First-principles data

compound & case & functional & remark & dTS(Ir-O), breaking bond [Å] & imaginary frequency of the transition state (magnitude, rigid slab) [cm⁻¹] & q_ads(TS), net Bader charge [e] & ZPE correction to the forward barrier [eV] \\
\hline
reaction Ir(C2H4)2(acac)* → Ir(C2H4)2* + acac* on Ir(211) precovered with 7.7 CO per nm² & 1.82 nm² cell, acac: acetylacetonate & rev-vdW-DF2 & the barrier may be too high, as the path starts above the reactants' lowest state; DFT didn't follow the whole path & 2.19 & 77 & 0.35 & -0.02 \\